Simulation summary

crystal  symmetry  theory  mean on site force constant (Ba) [N/m]  mean on site force constant (Al) [N/m]  mean on site force constant (S) [N/m]  mean on site force constant (Br) [N/m]
Ba3AlS4Br  Pnma, orthorhombic  r2SCAN+rVV10  66  236  108  47